rev-vdW-DF2 run on reaction Ru(EtCp)(dmpd)* + H* → Ru(EtCp)* + Hdmpd* on Ru(0001) precovered with 5.0 H per nm², 1.59 nm² cell, Hdmpd: 2,4-dimethyl-1,3-pentadiene, dmpd: 2,4-dimethylpentadienyl (remark: the barrier may be too high, as the path starts above the reactants' lowest state; the search may have missed a lower arrangement of the layer; the barrier may be too low, as DFT didn't follow the whole path; DFT didn't follow the whole path) finished: Ru-C separation at the saddle point for the dissociating bond = 2.19 Å, carbon-hydrogen distance in the activated complex (bond being formed) = 1.38 Å, ν_imag of the transition state (magnitude, slab frozen) = 645 cm^-1, net atomic Bader charges summed over the adsorbate in the transition state = 0.16 e, ZPE correction to the forward barrier = -0.01 eV